Q: What does r2SCAN give for YMgPd in P-62m?
A: The V/N is 21.7 Å³/atom.

Task: estimate the r2SCAN result for monoclinic TlBa₂ReN₄ in P2₁/m.
Answer: V/N 20.1 Å³/atom

Task: estimate the r2SCAN result for orthorhombic CaSn₂F₁₁ in Ibam.
Answer: V/N 16.2 Å³/atom

Task: estimate the r2SCAN result for ZrMnNi4 in F-43m.
Answer: V/N 12.8 Å³/atom

Task: estimate the r2SCAN+U result for hexagonal Ba₃Fe₂RuO₉ in P6₃mc.
Answer: V/N 13.4 Å³/atom

Q: What does r2SCAN give for orthorhombic Sr₃Pd₂Au₂Ge₄ in Immm?
A: The V/N is 22.7 Å³/atom.

Task: estimate the r2SCAN result for Sr3Cu2Ge3 in Cmcm.
Answer: V/N 24.6 Å³/atom

Q: What does r2SCAN give for orthorhombic Ca₅ScAu₆ in Cmmm?
A: The V/N is 22.7 Å³/atom.

Task: estimate the r2SCAN result for orthorhombic Ba₂Pd₃ in Cmce.
Answer: V/N 25.5 Å³/atom

Q: What does r2SCAN+rVV10 give for monoclinic Na₂CePuSe₄ in P2/m?
A: The V/N is 26.9 Å³/atom.

Q: What does r2SCAN+U give for CuFeCrO4 in P4122?
A: The V/N is 10.4 Å³/atom.

Task: estimate the r2SCAN+rVV10 result for cubic Cs₂CaPuCl₆ in Fm3̄m.
Answer: V/N 32.9 Å³/atom